First-principles data

Crystal & System & Theory & Remark & ¹¹⁵In quadrupolar coupling constant C_Q [MHz] \\
\hline
amorphous InGaZnO4 (cooled at 270 K/ps) & In atom (bonded to 5 O; 2.84 Å from the defect) at an O vacancy holding one H (charge +1; as H on metal; the missing O was bonded to 2 In, 1 Ga and 1 Zn; nearest metals Ga at 1.8 Å, Zn at 2.2 Å, In at 2.6 Å, In at 2.8 Å and Ga at 3.3 Å) & LAK on r2SCAN geometries & such values missed their lab check, which had only other elements; a learned potential made the glass & -318 \\